DFT results

A neutral Rh-on-Pd antisite in RhPdO$_2$ (rhodium palladium oxide) (space group R$\bar{3}$m, rhombohedral) (28-atom simulation cell, with respect to the elemental phases) was studied in DFT (PBEsol), where its E$_f$ equals 0.52 eV. Within MACE-MPA-0 (machine-learned potential), a neutral Ni-on-Ga antisite (12-fold site) in Y-Ni-Ga compound YNi$_4$Ga$_6$ (space group P$\bar{6}$m2, hexagonal) (33-atom simulation cell, with respect to the elemental phases) is found to have an E$_f$ of 0.65 eV. Within DFT (PBEsol), a neutral Cu-on-Nb antisite (next to 10 Co, 2 Cu, 3 Nb and 1 Ta) in ordered Ta$_{0.5}$Nb$_{1.5}$Co$_3$Cu (space group Cm, monoclinic) (36-atom simulation cell, with respect to the elemental phases) is found to have an E$_f$ of 0.39 eV. A neutral S vacancy (site 4 of 4) in Zn$_7$S$_4$Se$_3$ (space group Cm, monoclinic) (28-atom simulation cell, with respect to the elemental phases) was studied in r2SCAN meta-GGA, where its E$_f$ equals 4.07 eV. Neutral N at an interstitial site in ordered Sc$_2$AsSe$_{0.5}$S$_{0.5}$ (space group P2/m, monoclinic) (32-atom simulation cell, with respect to the elemental phases) was studied in PET-OMAD-S (machine-learned potential), where its E$_f$ equals 0.80 eV. A neutral P vacancy (site 3 of 4) in ordered Ta$_{0.75}$Nb$_{0.25}$P (space group Pmm2, orthorhombic) (32-atom simulation cell, with respect to the elemental phases) was studied in MACE-MPA-0 (machine-learned potential), where its E$_f$ equals 3.42 eV. Within HSE06 hybrid DFT, a neutral Fr vacancy in Fr$_2$KAgF$_6$ (francium potassium silver fluoride) (space group Fm$\bar{3}$m, cubic) (30-atom simulation cell, with respect to the elemental phases) (remark: doubtful: it includes the strain energy of another functional's geometry) is found to have an E$_f$ of 3.10 eV. Within HSE06 hybrid DFT, a neutral P-on-As antisite (site 3 of 3) in ordered InP$_{0.25}$As$_{0.75}$ (space group Pm, monoclinic) (32-atom simulation cell, with respect to the elemental phases) (remark: doubtful: it includes the strain energy of another functional's geometry) is found to have an E$_f$ of 0.06 eV. Within r²SCAN+rVV10+SOC, a neutral native Te interstitial in Y$_6$ZnTe$_3$S$_2$ (space group C2/m, monoclinic) (36-atom simulation cell, with respect to the elemental phases) (remark: doubtful: it includes the strain energy of another functional's geometry) is found to have an E$_f$ of 1.08 eV. A neutral native Al interstitial in Ga$_2$AlN$_3$ (gallium aluminum nitride) (space group P31m, trigonal) (36-atom simulation cell, with respect to the elemental phases) was studied in HSE06 hybrid DFT (remark: doubtful: it includes the strain energy of another functional's geometry), where its E$_f$ equals 8.86 eV. Within HSE06 hybrid DFT, a neutral Mn vacancy in Mn-Al compound MnAl$_2$ (space group Fddd, orthorhombic) (24-atom supercell, Al-rich conditions) (remark: doubtful: it includes the strain energy of another functional's geometry) is found to have an E$_f$ of 0.86 eV. A neutral Cu-on-Pt antisite (next to 8 Al and 2 Ir) in IrPt2CuAl8 (space group C222) (36-atom cell, from the pure elements) was studied in SevenNet-0 (machine-learned potential), where its E$_f$ equals 1.87 eV. Within DFT-LDA, a neutral Mg vacancy (next to 10 Mg and 2 Y) in Mg-Y compound Mg$_5$Y (space group R32, rhombohedral) (24-atom supercell, Mg-rich conditions) (remark: doubtful: it includes the strain energy of another functional's geometry) is found to have an E$_f$ of 1.04 eV. A neutral Al vacancy in Sr$_3$ZrAl$_2$O$_9$ (strontium zirconium aluminum oxide) (space group P$\bar{3}$m1, trigonal) (45-atom simulation cell, with respect to the elemental phases) was studied in HSE06 hybrid DFT (remark: doubtful: it includes the strain energy of another functional's geometry), where its E$_f$ equals 16.04 eV. Within OFR2, a neutral Ru vacancy in ScRuNiSi$_2$ (scandium ruthenium nickel silicide) (space group I$\bar{4}$m2, tetragonal) (25-atom simulation cell, with respect to the elemental phases) (remark: doubtful: it includes the strain energy of another functional's geometry) is found to have an E$_f$ of 1.51 eV. Within DFT-LDA, a neutral Bi-on-Ge antisite in Y$_4$GeBi$_2$Te (space group P2/m, monoclinic) (32-atom simulation cell, with respect to the elemental phases) (remark: doubtful: it includes the strain energy of another functional's geometry) is found to have an E$_f$ of -0.76 eV. Within PET-OMAD-S (machine-learned potential), a neutral vanadium vacancy in V-Ir-Zn compound V$_2$Ir$_3$Zn (space group P4/mmm, tetragonal) (24-atom simulation cell, with respect to the elemental phases) is found to have an E$_f$ of 2.65 eV. A neutral Zn vacancy in Ca-Ag-Zn compound CaAg$_2$Zn$_2$ (space group I4/mmm, tetragonal) (25-atom simulation cell, with respect to the elemental phases) was studied in optB86b-vdW (remark: doubtful: it includes the strain energy of another functional's geometry), where its E$_f$ equals 0.84 eV. Within HSE06 hybrid DFT, a neutral Cl vacancy in NaGeCl$_3$ (space group R3c, rhombohedral) (30-atom simulation cell, with respect to the elemental phases) (remark: doubtful: it includes the strain energy of another functional's geometry) is found to have an E$_f$ of 3.07 eV. Within PET-OMat-S (machine-learned potential), a neutral N vacancy (next to 6 Mo) in TiMo3C2N2 (space group P3m1) (32-atom cell, from the pure elements) is found to have an E$_f$ of 2.12 eV. A neutral Al vacancy (site 2 of 5) in Sc2InAl5N8 (space group Pm) (32-atom cell, from the pure elements) was studied in r²SCAN+D3(BJ)-ATM (remark: doubtful: it includes the strain energy of another functional's geometry), where its E$_f$ equals 9.18 eV. Neutral Li at an interstitial site in CdZn$_2$S$_2$Te (space group P3m1, trigonal) (24-atom simulation cell, with respect to the elemental phases) was studied in DFT (PBEsol), where its E$_f$ equals 0.03 eV. A neutral Cd vacancy in ordered Cd$_{0.4}$Hg$_{0.6}$Te (space group Cm, monoclinic) (30-atom simulation cell, with respect to the elemental phases) was studied in PET-MAD-S 1.6 (machine-learned potential), where its E$_f$ equals 2.29 eV. A neutral Al-on-Ti antisite in Ti$_2$MnPt$_2$PdAl$_2$ (space group P$\bar{4}$m2, tetragonal) (32-atom simulation cell, with respect to the elemental phases) was studied in HSE06 hybrid DFT (remark: doubtful: it includes the strain energy of another functional's geometry), where its E$_f$ equals 0.19 eV. Within DFT-LDA, a neutral Cd vacancy (site 2 of 5) in Cd$_5$ZnS$_4$Te$_2$ (space group P3m1, trigonal) (36-atom simulation cell, with respect to the elemental phases) is found to have an E$_f$ of 1.27 eV. A neutral Si-on-Ge antisite (site 4 of 4) in ordered Sn$_{0.25}$Si$_{0.25}$Ge$_{0.5}$ (space group P3m1, trigonal) (32-atom simulation cell, with respect to the elemental phases) was studied in r2SCAN meta-GGA, where its E$_f$ equals 0.09 eV. A neutral Au-on-In antisite in Au-Ag-In compound Au$_5$Ag$_4$In$_2$ (space group Pbam, orthorhombic) (44-atom simulation cell, with respect to the elemental phases) was studied in r2SCAN meta-GGA, where its E$_f$ equals 0.26 eV. Within r2SCAN meta-GGA, a neutral Ni vacancy in IrNiGe$_2$Si$_2$ (space group R$\bar{3}$m, rhombohedral) (24-atom simulation cell, with respect to the elemental phases) is found to have an E$_f$ of 1.89 eV. Within r²SCAN+rVV10, a neutral C vacancy (next to 6 Ti) in Ti$_3$CrC$_4$ (titanium chromium carbide) (space group R$\bar{3}$m, rhombohedral) (32-atom simulation cell, with respect to the elemental phases) (remark: doubtful: it includes the strain energy of another functional's geometry) is found to have an E$_f$ of 1.29 eV. Within HSE06 hybrid DFT, a neutral Si vacancy (next to 2 Ge and 2 Si) in SnGeSi$_4$ (space group I$\bar{4}$m2, tetragonal) (30-atom simulation cell, with respect to the elemental phases) (remark: doubtful: it includes the strain energy of another functional's geometry) is found to have an E$_f$ of 3.76 eV. Within SevenNet-0 (machine-learned potential), a neutral Sb vacancy in ZrNbSb (space group Pnma) (24-atom cell, from the pure elements) is found to have an E$_f$ of 2.80 eV. A neutral Sn vacancy (6-fold site) in SnSTe (space group Imma, orthorhombic) (36-atom simulation cell, with respect to the elemental phases) was studied in r²SCAN+rVV10 (remark: doubtful: it includes the strain energy of another functional's geometry), where its E$_f$ equals 2.22 eV.